[r2SCAN meta-GGA] substitutional F_O in the a-ZrO2-based stack between TiN(001) electrodes, O excess 5.2 nm⁻², distance to the outermost electrode plane 1.9 Å, interface 1, neighbours: 1 Ti, 2 Zr, sheet density 8.6×10¹³ cm⁻² (remark: one site in one model; only its sign was checked against measurements): shift in electron barrier height (positive if the EWF increases) = -0.13 eV